Calculated properties

NpCaRbBr6 in P-31c by r2SCAN+rVV10 → net spin moment 0.44 Bohr magnetons per atom
FeMn4Hf5 in P4/mmm by r²SCAN → net spin moment 0.00 Bohr magnetons per atom
CoUS3 in Pnma by r²SCAN → net spin moment 0.60 Bohr magnetons per atom
Y6Ba13F43 in R3 by r²SCAN → net spin moment 0.00 Bohr magnetons per atom
BiSn2Ba8 in C2/m by r²SCAN → net spin moment 0.00 Bohr magnetons per atom
ZrMnRbS3 in Cmcm by r²SCAN → net spin moment 0.67 Bohr magnetons per atom
Li2Fe3P4O14 in P21/c by r2SCAN+U → net spin moment 0.00 Bohr magnetons per atom
Cd11Ce in Pm-3m by r²SCAN → net spin moment 0.09 Bohr magnetons per atom